Simulation summary

When an O atom (in C5H2F6O2; bonded to C, and to Si of the surface; accepting an H bond from O) of reacted hexafluoroacetylacetone (enol) (turned into C6H5F6O2 (with CH3 from the slab, on Si)) on am-SiO2 with a surface concentration of 4.1 Si-CH3 moieties per nm² (at a coverage of 0.69/nm²) is calculated with r²SCAN+rVV10 (remark: one small patch, and a learned potential made the glass; other products may be lower), the interatomic distance between bonded O and C atoms is 1.42 angstrom, the O–Si bond length to the surface is 1.65 angstrom, the H···A contact length of the accepted hydrogen bond (D = O) is 1.99 angstrom and the perpendicular height above the outermost heavy atom of the adsorbate-free substrate is -1.1 angstrom.

When an O atom (bonded to C, and to Hf of the surface) of intact adsorbed Mo(CO)6 on fluorinated monoclinic HfO2(-111) with a surface F density of 18.3 × 10¹⁴ cm⁻² (at a coverage of 0.76/nm²) is calculated with r²SCAN+rVV10 (remark: the surface is metastable, as it has a lower form; a bond of the surface opens), the interatomic distance between bonded O and C atoms is 1.16 angstrom, the O–Hf bond length to the surface is 2.44 angstrom and the perpendicular height above the outermost heavy atom of the adsorbate-free substrate is 0.2 angstrom.

We ran RPBE at r²SCAN's lattice on Cl on C's site next to interstitial O in 4H-SiC [P63mc] (4H polytype, charge +3, C1 symmetry) (remark: the structure may be metastable in r2SCAN) and found that its length of the defect's O-C bond is 1.436 angstrom.

When an O atom (in CO; bonded to C) of the adsorbed product of the step Ru(dmbd)(CO)3 → Ru(dmbd)(CO)2* + CO* (dmbd = 2,3-dimethylbutadiene) on Ru(0001), with a quarter layer of O in hcp hollows (2×2) (coverage 0.99 per nm²) is calculated with r²SCAN+rVV10 (remark: the product may have lower forms), the interatomic distance between bonded O and C atoms is 1.15 angstrom and the perpendicular height above the outermost heavy atom of the adsorbate-free substrate is 1.9 angstrom.

When an O atom (bonded to C, and to Si of the surface) of intact adsorbed acetic acid on bare Si(100), with buckled dimers (p(2×2)) (coverage 0.85 per nm²) is calculated with r²SCAN+rVV10, the interatomic distance between bonded O and C atoms is 1.44 angstrom, the O–Si bond length to the surface is 1.70 angstrom and the perpendicular height above the outermost heavy atom of the adsorbate-free substrate is 1.3 angstrom.

When an O atom (in C10H14CuO4; bonded to C and Cu, and to Mo of the surface) of the adsorbed product of the step Cu(acac)2 → Cu(acac)* + acac* on adsorbate-free Mo(110) (at a coverage of 0.89/nm²) is calculated with r²SCAN+rVV10 (remark: the product may have lower forms), the interatomic distance between bonded O and C atoms is 1.36 angstrom, the interatomic distance between bonded O and Cu atoms is 2.07 angstrom, the O–Mo bond length to the surface is 2.08 angstrom and the perpendicular height above the outermost heavy atom of the adsorbate-free substrate is 2.1 angstrom.